compound & symmetry & case & functional & remark & result \\
\hline
hexagonal La2O3 & P-3m1 & F on O's site next to Ge on La's site, charge +1, spin 1/2, on the O site with 6 La at a mean 2.73 Å, about Cs symmetry, nucleus: O with 1 Ge at 1.93 Å and 3 La at 2.50 to 2.58 Å, 1.93 Å from the atom with the most spin, mean of 2 alike & r²SCAN on HSE06 geometries & this charge is never the stable one & ¹⁷O NQCC -4.55 MHz; spin density integrated over the atom's Voronoi cell 0.140 electrons \\
GaAs & F-43m & Ge on As's site at the Ga core of the Lomer edge dislocation, Burgers vector 1/2⟨110⟩, line along ⟨110⟩, glide plane (001), core structure: 5/7 ring, one defect per 16.0 Å of line & DFT-r2SCAN & this method missed its lab check in Si; may be much too strong, as the cell's other dislocations add to the shear; includes the potential of a charged line, which depends on the cell; the crystal between the cell's cores is strongly sheared & binding energy to the dislocation (positive = attractive) at a Fermi level 0.24 eV above the VBM 0.27 eV; binding energy to the dislocation (positive = attractive) at a Fermi level 0.37 eV above the VBM 0.27 eV \\
Nb_Hf near the a-HfO$_{2}$/a-SiO$_{2}$ interface & - & 0.2 Å deep in the a-HfO$_{2}$ layer measured from interface 2, bonded to 7 O & TASK & one site in one model; not converged with the cell's size; the same calculation in HSE06 missed its lab check & defect level (0/-1) above E$_{V}$ of a-HfO$_{2}$ 4.15 eV \\
rutile SnO2 & P42/mnm & Cr on Sn's site, charge +1, spin 1/2, about D2h symmetry, nucleus: Cr with 6 O at 1.89 to 1.90 Å, part of the defect and with the most spin & DD-PBE0 on HSE06 geometries & transition-metal guests' couplings missed their lab check; the ground state is unsure; the orbital term is left out, and may be large & ⁵³Cr isotropic hyperfine parameter a 30.9 MHz; anisotropic hyperfine constant b of ⁵³Cr (A∥ = a + 2b) 25.0 MHz \\
reaction HfF4(g) + 1/2 Si2Cl6(g) + 7/2 H2(g) → HfSi(s) + 3 HCl(g) + 4 HF(g) & - & - & rev-vdW-DF2 & this method missed its lab check, putting depositions too far uphill & electronic energy of reaction 6.94 eV; free energy change of the reaction at 200 °C, 1 bar of each gas 5.82 eV; free energy change of the reaction at 300 °C, 1 bar of each gas 5.54 eV; free energy change of the reaction at 400 °C, 1 bar of each gas 5.26 eV \\
sublimation In2(C5H10N)2(Me)4(s) → In2(C5H10N)2(Me)4(g) (C5H10N has SMILES [NH-]C1CCCC1) & - & molecular crystal, space group P21, hypothetical packing copied from the Al analogue & r²SCAN-D4//rev-vdW-DF2 & the same calculation in rev-vdW-DF2 missed its lab check on differences between like compounds; the real compound may be bridged, and far less volatile & energy of sublimation in the static-lattice approximation 117.2 kJ mol⁻¹; solid-to-gas enthalpy change at 298 K 112.0 kJ mol⁻¹; dispersion component (D4) of the static energy of sublimation 78.8 kJ mol⁻¹ \\
In-Ga-Zn oxide (amorphous, 2:1:3 metal atomic ratio) & - & O atom (bonded to 4 Zn; 2.92 Å from the defect) at an O vacancy (charge +2; the missing O was bonded to 1 In, 1 Ga and 2 Zn; nearest metals Zn at 2.1 Å, Zn at 2.3 Å, In at 2.4 Å, Ga at 2.4 Å and Zn at 3.3 Å) & DFT-r2SCAN & such values missed their lab check; a learned potential made the glass & ¹⁷O C_Q -2.67 MHz; EFG asymmetry parameter η 0.76 \\
BH$_{3}$* → BH$_{2}$* + H* on acac-precovered Rh(111) (1.9 acac/nm²) & - & 1.57 nm² cell, acac: acetylacetonate & rev-vdW-DF2 & - & d(B–H) at the transition state for the bond being cleaved 2.01 Å; magnitude of the imaginary frequency at the transition state in the rigid-slab approximation 220 1/cm; transition-state net Bader charge of the adsorbate 0.11 e; ΔZPE‡ (forward) -0.06 eV \\
m-HfO$_{2}$ & - & barium atom occupying a hafnium lattice site paired with a sulfur atom occupying an oxygen lattice site, charge +4, at a 3-fold site of O, C1 symmetry, local vibrational mode: the 3rd highest of 3, mainly a stretch of O-S & DFT-r2SCAN & may lie within the host's longitudinal optical band & fractional contribution to the kinetic energy of the mode from one oxygen atom located 1.58 Å from the defect sulfur 0.51; fractional contribution of the defect's sulfur atom to the kinetic energy of the mode 0.31 \\
Ag & - & diffusion of the Nb$_{Ag}$-V$_{Ag}$ complex, path: the lowest for long-range travel & DFT-PBEsol & - & migration energy 1.10 eV \\
amorphous In-Ga-O with In:Ga = 3:1 & - & Ga atom (bonded to 4 O at 1.78 to 1.93 Å), no defects, quench #6 & LAK on r²SCAN geometries & such values missed their lab check; a learned potential made the glass; the sign means little, as η is near 1 & C_Q(⁷¹Ga) 20.8 MHz \\
Zn2SnO4 (P4122) with Ti on 6.25% of the Zn sites (1.5×10²¹ cm⁻³) & - & periodic array of neutral dopants, site beside 6 O, at the undoped r2SCAN lattice, site symmetry 2, no spin-orbit coupling & DFT-r2SCAN & the same calculation in HSE06 missed its lab check & computed carrier-induced bandgap shift at matched electron density (undoped host, uniform neutralising background) -0.021 eV; increase in the optical gap ΔE$_{g}$,opt (undoped host, equal electron density in jellium) 1.362 eV; optical mass of the pristine host at the same free-electron density with compensating jellium 0.469 m_e; unscreened free-carrier plasma energy of the undoped crystal with as many electrons and a uniform neutralising background 2.13 eV \\
alpha-quartz SiO$_{2}$ & P3$_{2}$21 & germanium atom occupying a silicon lattice site paired with a magnesium atom occupying a silicon lattice site, charge -1, spin 1/2, about C1 symmetry, nucleus: Ge with 4 O at 1.73 to 1.74 Å, part of the defect, 1.74 Å from the atom with the most spin & r²SCAN on HSE06 geometries & HSE06, which gave the structure, may spread the hole too far & nuclear quadrupole coupling constant C$_{Q}$ of ⁷³Ge 22.2 MHz; spin density integrated over the atom's Voronoi cell -0.005 electrons \\
Pbcn Hf$_{0.5}$Zr$_{0.5}$O$_{2}$ (011) slab in vacuum (8 cation layers) & - & indices based on a 4.9 × 5.7 × 5.2 Å unit cell, layered Hf/Zr ordering, 3 adsorbed H$_{2}$O per face, 38 Å² surface cell & one-shot HSE06 on r²SCAN+rVV10 orbitals and geometries & not checked against measurements; sensitive to the arrangement of H; the k-mesh can miss a band edge & EA (bulk band edge, higher-vacuum-level surface) 1.09 eV; EA (bulk band edge, lower-vacuum-level surface) 0.84 eV \\
In-Ga-Zn oxide (amorphous, 10:1:1 metal atomic ratio) & - & H atom (of a hydroxyl; nearest O at 0.968 and 2.57 Å; its O has Zn at 2.02 Å (which has 4 O), In at 2.31 Å (6 O), In at 2.33 Å (6 O)) at an O vacancy holding two H (charge +2; as one H on metal and a hydroxyl; the missing O was bonded to 2 Ga and 1 Zn; nearest metals Ga at 1.8 Å, Zn at 1.9 Å, Ga at 2.8 Å, Ga at 3.2 Å and In at 3.5 Å) & DFT-r2SCAN & such values missed their lab check, which had only other elements; a learned potential made the glass & NQCC C_Q for ²H 0.297 MHz; EFG asymmetry parameter η 0.02 \\
amorphous In-Zn oxide (In:Zn = 2:1) & - & O atom (bonded to 2 In and 2 Zn; 2.61 Å from the defect) at interstitial H (charge -1; as H on metal; nearest metals Zn at 2.0 Å, In at 2.0 Å, Zn at 2.0 Å, Zn at 2.3 Å and Zn at 3.1 Å) & LAK on r²SCAN geometries & such values missed their lab check; a learned potential made the glass; it may ionize in a larger cell; usually not the lowest form at this charge & ¹⁷O C_Q 2.29 MHz \\